Simulation summary

We ran HSE06+D3 on GeSi7 (space group I-42m) and found that its total magnetic moment per atom is 0.00 Bohr magnetons per atom.

When HgBeO2 (space group P21) is calculated with G₀W₀@r2SCAN, the calculated G₀W₀ gap is 2.65 eV.

We ran r2SCAN on Fe3AlGeSi2 (space group Pmma) and found that its V/N is 11.8 Å^3/atom.

When the (001) surface of MoSi2-type FeAl2 is calculated with r2SCAN, the surface energy per unit area is 1.60 J/m^2.

When Ba2SrAs2 (space group P21/c) is calculated with r2SCAN+rVV10, the total magnetic moment per atom is 0.00 Bohr magnetons per atom.

We ran r2SCAN0 on Sr8Ca7AgO16 (space group C2/m) and found that its calculated bandgap is 2.67 eV.

We ran r2SCAN+U on Cm2MoO6 (space group P2/c) and found that its shear elastic modulus is 59 GPa and its elastic modulus is 154 GPa.

When Rb2LiLaH6 (space group Fm-3m) is calculated with HSE06, the V/N is 18.5 Å^3/atom.